{"formula": "tetragonal CaCu₃Si", "sg": "I4mm, no. 107", "xc": "GGA-PBEsol", "average DOS within approximately ±0.2 eV of the Fermi level [states/eV per atom]": 0.423, "arithmetic mean of the Voigt and Reuss shear moduli [GPa]": 26.36, "VRH Young's modulus [GPa]": 72.36, "elastic stiffness c11 [GPa]": 155.8, "elastic stiffness c12 [GPa]": 32.39, "elastic stiffness c13 [GPa]": 90.77}
{"formula": "orthorhombic TaMo", "sg": "Amm2, no. 38", "xc": "r2SCAN meta-GGA", "average DOS within approximately ±0.2 eV of the Fermi level [states/eV per atom]": 0.793}
{"formula": "orthorhombic TiTaSi₄", "sg": "F222, no. 22", "xc": "HSE12s", "average DOS within approximately ±0.2 eV of the Fermi level [states/eV per atom]": 0.210}
{"formula": "tetragonal Pd₂InTi", "sg": "P4/mmm, no. 123", "xc": "HISS", "average DOS within approximately ±0.2 eV of the Fermi level [states/eV per atom]": 0.268, "mean magnitude of the group velocity on the Fermi surface [10⁵ m/s]": 6.091}
{"formula": "NiAs-type titanium arsenide", "case": "sheared by +1.5% between the [112̄0] and [11̄00] axes", "xc": "rev-vdW-DF2", "average DOS within approximately ±0.2 eV of the Fermi level [states/eV per atom]": 0.826, "mean magnitude of the group velocity on the Fermi surface [10⁵ m/s]": 2.900, "ΔE vs. the undeformed cell [meV per atom]": 0.646, "shear stress σs [GPa]": 0.776}
{"formula": "cubic La₃AlO", "sg": "Pm3̄m, no. 221", "case": "sheared by +3.38% between the [110] and [001] axes", "xc": "optB88-vdW", "average DOS within approximately ±0.2 eV of the Fermi level [states/eV per atom]": 0.530, "ΔE vs. the undeformed cell [meV per atom]": 3.100, "shear stress σs [GPa]": 1.132}
{"formula": "monoclinic Cu₄AgIn", "sg": "C2/m, no. 12", "case": "fixed Au₄AgIn cell", "xc": "rev-vdW-DF2", "average DOS within approximately ±0.2 eV of the Fermi level [states/eV per atom]": 0.350}
{"formula": "rhombohedral Pb₂Si₃", "sg": "R3̄m, no. 166", "case": "fixed Sn₂Si₃ cell", "xc": "GGA-PBEsol", "average DOS within approximately ±0.2 eV of the Fermi level [states/eV per atom]": 0.106}
{"formula": "hexagonal TaCuAl", "sg": "P6̄2m, no. 189", "case": "fixed TaIrAl cell", "xc": "MS1", "average DOS within approximately ±0.2 eV of the Fermi level [states/eV per atom]": 0.733}
{"formula": "GaAl2As3", "sg": "Immm", "xc": "WC", "average DOS within approximately ±0.2 eV of the Fermi level [states/eV per atom]": 0.471}
{"formula": "ScZrSi2Sb2", "sg": "P4mm", "xc": "HSE06 hybrid DFT", "average DOS within approximately ±0.2 eV of the Fermi level [states/eV per atom]": 0.358, "arithmetic mean of the Voigt and Reuss shear moduli [GPa]": 78.48, "VRH Young's modulus [GPa]": 186.1, "elastic stiffness c11 [GPa]": 181.6, "elastic stiffness c12 [GPa]": 61.24, "elastic stiffness c13 [GPa]": 53.29}
{"formula": "rhombohedral MgSe₂", "sg": "R3̄m, no. 166", "case": "+2.4% (0001) biaxial strain", "xc": "DFT-LDA", "average DOS within approximately ±0.2 eV of the Fermi level [states/eV per atom]": 0.129, "ΔE vs. the undeformed cell [meV per atom]": 7.651, "average in-plane stress (tensile positive) [GPa]": 2.005}
{"formula": "hexagonal ScIn₂", "sg": "P6/mmm, no. 191", "xc": "rSCAN", "average DOS within approximately ±0.2 eV of the Fermi level [states/eV per atom]": 0.453, "mean magnitude of the group velocity on the Fermi surface [10⁵ m/s]": 5.160}
{"formula": "orthorhombic Si₂CGe", "sg": "Pmn2₁, no. 31", "case": "ε_[010] = +2.4%, uniaxial", "xc": "DFT-LDA", "average DOS within approximately ±0.2 eV of the Fermi level [states/eV per atom]": 0.175, "ΔE vs. the undeformed cell [meV per atom]": 5.384, "uniaxial stress (+ tensile, − compressive) [GPa]": 3.995}
{"formula": "orthorhombic RuPt₅", "sg": "Cmmm, no. 65", "xc": "OFR2", "average DOS within approximately ±0.2 eV of the Fermi level [states/eV per atom]": 1.568}
{"formula": "Nb2MoRu4Ag", "sg": "P4/mmm", "xc": "BEEF-vdW", "average DOS within approximately ±0.2 eV of the Fermi level [states/eV per atom]": 0.852}